DFT results

Formula; Symmetry; System; Method; Remark; Result
BaCu2Se2; P-3m1; lattice parameters set to SrCu2Se2 values; SevenNet-0 (machine-learned potential); without LO-TO splitting; highest zone-center phonon frequency 214 cm-1
Ti2AgIn; P4/mmm; -; HISS; -; net magnetic moment 0.5 μB/atom
GdHAt2; P6_3/mmc; lattice parameters set to LuHAt2 values; rVV10; without LO-TO splitting; highest zone-center phonon frequency 916 cm-1
CsPSSe2; Immm; -; HSE; -; volume 36 Å³/atom
AgBC4N4; P-43m; +2.25% uniaxial strain along [111], other dimensions held; LDA; -; "energy relative to the unstrained cell 1.681 meV/atom; uniaxial stress, positive in tension 1.349 GPa"
Mg4Zn2S4TeSe; Cm; strained +4.5% in shear between [001] and [010]; M06-HF; -; computed band gap 7.8 eV
Cu3Au3Ga2; Fmmm; -; PET-OMAD-S (machine-learned potential); -; formation energy -0.1 eV/atom
vulcanite copper monotelluride; -; ε_biax = +1.5% in the (001) plane; HSE06+D3(BJ); -; lowest optical phonon at the zone centre (negative if imaginary) 71.41 cm⁻¹